First-principles data

Q: What does r2SCAN+SOC give for p-type conduction in ScAgCaF₆ [P4₂nm, no. 102] (remark: The holes are so heavy that they may hop rather than move in bands, which the calculation assumes)?
A: The Seebeck coefficient α for a doping density of 1e+18/cm³ at 900 K is 830 μV/K, the Seebeck coefficient α for a doping density of 1e+19/cm³ at 900 K is 631 μV/K, the Seebeck coefficient α for a doping density of 1e+20/cm³ at 900 K is 432 μV/K and the Seebeck coefficient α for a doping density of 1e+21/cm³ at 900 K is 229 μV/K.